formula & case & theory & remark & result \\
\hline
bare rutile GeO2(110) & etch step *GeCl2 + HCl(g) → *GeCl2-Cl + H (on 1 O) (HCl splitting its H-Cl bond; once the site has reacted with 2 HCl), 1.07 nm² cell & RPBE//r²SCAN+rVV10 & not checked against measurements; other bonds change too; sensitive to the slab's thickness & reverse activation energy 1.48 eV \\
amorphous ternary oxide containing indium and gallium in a mole ratio of 2 to 1 & O vacancy (charge +1; the missing O was bonded to 2 In and 1 Ga; nearest metals Ga at 1.8 Å, In at 2.1 Å, In at 2.3 Å, In at 3.2 Å and Ga at 3.3 Å) & HSE & not checked against measurements; a learned potential made the glass; the structure isn't a minimum in HSE06; it may ionize in a larger cell & energy measured from the midpoint of the two neighbouring charge states' energies (never thermodynamically stable if positive) 0.89 eV \\
Al(CH$_3$)Cl(ads) → Al(CH$_3$)(ads) + Cl(ads) on Al-terminated D023-ZrAl$_3$(110) & - & RPBE//rev-vdW-DF2 & - & transition-state energy relative to the adsorbed reactant 0.11 eV \\
bare TiN(100) modified by 3:1 Cl-for-N replacement (2.8/nm²) & recoil ejection of Cl from the surface, Cl recoil perpendicular to and away from the surface, site 1.02 Å below the outermost atom, 3 Cl–Ti surface bonds, cell area 0.71 nm², 0 K & r²SCAN molecular dynamics & not checked against measurements; the fragment may still share charge with the slab where its flight was stopped & estimated outward kinetic energy E$_k$ retained by the chlorine atom after ejection by a recoil of 5.088 eV 0.00 eV \\
ZrSSe (S-Zr-Se from the top) on SnS$_2$ in the AbC CbA stacking & site letters run upward, cations lowercase and anions uppercase, layers constrained to equal in-plane lattice constants & HSE06-D3(BJ) on r²SCAN+rVV10 geometries & not checked against measurements & electrostatic potential offset between vacuum plateaus (top minus bottom) -34.3 mV \\
adsorbate-free Cu (111) facet & N atom (in C6H18N3Sn; bonded to 2 C and Sn, and to Cu of the surface) of reacted Sn(NMe2)4 (split into C6H18N3Sn (on Cu) and C2H6N (on Cu)), surface coverage 0.67 nm⁻² & RPBE ΔSCF on r²SCAN+rVV10 geometries & not checked against measurements; other products may be lower & N 1s BE shift vs. N bonded to 2 C and Sn in Sn(NMe2)4(g) (WF of adsorbate-free surface added) -0.75 eV \\
hydroxylated wurtzite ZnO(10-10) bearing terminal OH, bridging OH and H$_2$O at 3.0, 3.0 and 3.0 per nm² respectively & B atom (in BCl2; bonded to 2 Cl, and to 2 O of the surface) of the adsorbed product of the step O-H* + BCl3 → O-BCl2* + HCl, surface coverage 0.75 nm⁻² & r²SCAN ΔSCF on r²SCAN+rVV10 geometries & not checked against measurements; the product may have lower forms & ΔE$_B$(B 1s) relative to B bound to 3 Cl in BCl$_3$(g) -2.34 eV; ΔBE_initial(B 1s) vs. B bonded to 3 Cl in BCl$_3$(g) -1.09 eV; final-state contribution to the B 1s core-level shift relative to B bonded to 3 Cl in gas-phase BCl$_3$ -1.25 eV \\
the gas-phase dissociative electron attachment e⁻ + ScCp2H → ScCp2 + H⁻ & - & PBE0-D3(BJ)//ωB97X-D3(BJ) & not checked against measurements & thermochemical threshold E$_{th}$(0 K) 2.13 eV \\